Simulation summary

amorphous ternary oxide containing indium and zinc in a mole ratio of 1 to 5, Zn atom (bonded to 4 O; 3.79 Å from the defect) at interstitial H (charge -1; as a hydroxyl; nearest metals Zn at 2.0 Å, Zn at 2.3 Å, Zn at 2.5 Å, Zn at 2.5 Å and Zn at 2.8 Å) | HSE06 on r2SCAN geometries (remark: such values missed their lab check; a learned potential made the glass; it may ionize in a larger cell; metals trap two of the electrons, and in HSE06 such forms are almost never as stable as charge +1) | zinc-67 quadrupolar coupling C_Q: 24.3 MHz